DFT results

triclinic C18H12N2S2 (space group P-1, triclinic), pressurized to 8 GPa | PET-OMAD-S+D3(BJ) (machine-learned potential) | mean atomic volume: 7.8 Å3/atom
Fe7SnAl4 (space group P-3m1) | MACE-MPA-0 (machine-learned potential) | mean atomic volume: 12.9 Å3/atom
Cu5Zn4In (space group P4/mmm), -1.6% uniaxial strain along [110] | r²SCAN | mean atomic volume: 13.2 Å3/atom
tetragonal Ba2InBiO6 (space group P4/mmm, tetragonal), P4/mmm ordering, 67% unlike pairs | r²SCAN | mean atomic volume: 15.3 Å3/atom